DFT results

SCAN+rVV10 run on Al3 As1 In4 Sb6 (No. 160) finished: formation energy from the elements = -0.16 eV/atom